compound & space group & case & functional & remark & result \\
\hline
rock salt LaSb & - & (001) plane strained biaxially by +1% & GGA-PBEsol & doubtful & electronic density of states near the Fermi level (within about 0.2 eV) 0.168 states/eV per atom \\
Rb2Sn2O5 & P4/mmm & +1.2% uniaxial strain along [100] & GGA-PBE & - & electronic density of states near the Fermi level (within about 0.2 eV) 0.103 states/eV per atom; strain energy E$_{s}$ 0.450 meV per atom; uniaxial stress (+ tensile, − compressive) 0.799 GPa \\